hcp Co / LDA / lattice parameter along the a axis: 2.429 Å / c lattice constant: 3.915 Å / mass density: 9.787 g/cm^3 / average distance from each atom to its closest neighbor: 2.408 Å / shortest interatomic distance involving Co: 2.408 Å [lab value: a = 2.51 Å (hexagonal), density 8.9 g/cm³ (α, hcp, 293 K)]
Nb4AlC3 (space group P63/mmc) / r2SCAN / lattice parameter along the a axis: 3.142 Å / c lattice constant: 24.26 Å / mass density: 6.962 g/cm^3 / average distance from each atom to its closest neighbor: 2.282 Å [lab value: a = 3.12, c = 24.12 Å (MAX phase), density 7 g/cm³ (413 MAX phase)]
Fe₁₀Mo₂Ho (space group Immm, orthorhombic) / PBE / lattice parameter along the a axis: 4.716 Å / length of lattice vector b: 8.499 Å / c lattice constant: 8.559 Å
Ni₂CoRuSi₈ (space group Cmmm, orthorhombic), external pressure of 12 GPa / PBE / lattice parameter along the a axis: 7.599 Å / length of lattice vector b: 10.76 Å / c lattice constant: 3.751 Å / mass density: 5.438 g/cm^3 / average distance from each atom to its closest neighbor: 2.288 Å / minimum distance from Si to its nearest neighbors: 2.272 Å